Simulation summary

At the r2SCAN+rVV10 level, PbMgBr₄ in I4₁/a, no. 88 shows an energy of formation of -1.32 eV per atom. According to r2SCAN, UTa4C5 in R-3m has an energy of formation of -0.66 eV per atom. At the r2SCAN level, OsIr₂Al₂Si₄ in C2/m, no. 12 (nonmagnetic calculation) shows an energy of formation of -0.58 eV per atom. According to PBE, TiMoS₂ in P3̄m1, no. 164 has an energy of formation of -0.90 eV per atom. According to r2SCAN, LiRh₃Pb₂ in P6/mmm, no. 191 has an energy of formation of -0.05 eV per atom. At the r2SCAN+rVV10 level, CsK2P in F-43m shows an energy of formation of -0.27 eV per atom. At the r2SCAN level, Pd₃AgSn₈ in Pm3̄m, no. 221 shows an energy of formation of -0.22 eV per atom. At the r2SCAN+rVV10 level, CsRuBr₆ in R3̄m, no. 166 shows an energy of formation of -0.73 eV per atom. According to r2SCAN, TaWC₂ in P6₃/mmc, no. 194 has an energy of formation of -0.31 eV per atom. At the r2SCAN+rVV10 level, lead(II) chloride in P6̄2m, no. 189 shows an energy of formation of -1.45 eV per atom. In experiments on PbCl2 (Pnma), the formation enthalpy is -359.4 kJ/mol (298 K). At the r2SCAN level, K2SrWO5 in C2 shows an energy of formation of -2.40 eV per atom. According to r2SCAN, Y2Ti2O5Se2 in I4/mmm has an energy of formation of -3.12 eV per atom. According to PBE, Cs₂AuTl in Fm3̄m, no. 225 has an energy of formation of 0.03 eV per atom. At the r2SCAN+rVV10 level, zinc-blende CdSe in F-43m (no spin) shows an energy of formation of -0.73 eV per atom. As measured, CdSe (α, P63mc) has a formation enthalpy of -136.6 kJ/mol, or -0.7079 eV/atom (298.15 K, emf). According to r2SCAN+rVV10, BaCu₂Cl₆ in P2₁, no. 4 has an energy of formation of -1.48 eV per atom. According to PBE, TbDy₂O₃Cl₃ in Cmme, no. 67 has an energy of formation of -3.09 eV per atom.